When Mg solute occupying a host-atom site in the Σ5 (210)/[001] symmetric tilt GB of fcc Cu (coverage of 1 Mg per 0.14 nm² of grain boundary, strained in tension perpendicular to the boundary at 0 K without Poisson contraction, 30-site bicrystal supercell with a smallest lateral dimension of 3.6 Å and boundaries separated by 12 Å) is calculated with PBEsol (remark: not checked against measurements; usually a few % past an instability), the σ_ideal (peak normal tensile stress) is 13.4 GPa.
When an ordered alloy with yttrium at a site fraction x = 1/16 on the ruthenium sublattice of ruthenium [P6_3/mmc] (neutral Ru15Y supercell, space group P-6m2, uniaxial tension along [0001], all other stress components relaxed) is calculated with PBEsol (remark: not checked against measurements; earlier instabilities weren't tested; the pure host has one before its peak), the ideal tensile strength (first maximum of the true stress) is 31.2 GPa, the nominal tensile strain at the stress maximum is 15 % and the ideal tensile strength change (σ_alloy − σ_host)/σ_host is -34.6 %.